rev-vdW-DF2 gives Sn substituting for W adjacent to V_Se in free-standing monolayer 2H-WSe2 (remark: not checked against measurements) a pairing energy (neutral defects, isolated defects minus complex) of 1.29 eV.

r²SCAN+rVV10 predicts that Ta substituting for Mo adjacent to V_Te in free-standing monolayer 2H-MoTe2 (remark: not checked against measurements) has a pairing energy (neutral defects, isolated defects minus complex) of 0.17 eV.

r²SCAN+rVV10 gives the V_Mo–H_ad complex (V = vanadium) in free-standing ML 2H-MoS2 (remark: not checked against measurements) a pairing energy (neutral defects, isolated defects minus complex) of 1.52 eV.

RPBE predicts that V_Mo-V_Si divacancy in tetragonal pentamolybdenum trisilicide (Mo5Si3) (I4/mcm) (remark: not checked against measurements) has a pairing energy (Si vacancy and Mo vacancy, isolated defects minus complex) of 0.00 eV.

r²SCAN+rVV10 predicts that O on B's site beside Cl on N's site in free-standing monolayer h-BN (remark: the same atoms are lower as another defect; depends on the cell's size; not checked against measurements) has a pairing energy (neutral defects, isolated defects minus complex) of 5.26 eV.

rev-vdW-DF2 gives a vacancy of S beside a vacancy of S in free-standing monolayer PdS2 (pentagonal) (remark: not checked against measurements) a pairing energy (neutral defects, isolated defects minus complex) of -0.12 eV.

r²SCAN+rVV10 gives Nb on W's site beside N on S's site in free-standing monolayer 2H-WS2 (remark: not checked against measurements) a pairing energy (neutral defects, isolated defects minus complex) of 0.35 eV.

rev-vdW-DF2 gives Nb substituting for Mo adjacent to V_Se in free-standing monolayer 2H-MoSe2 (remark: not checked against measurements) a pairing energy (neutral defects, isolated defects minus complex) of 0.07 eV.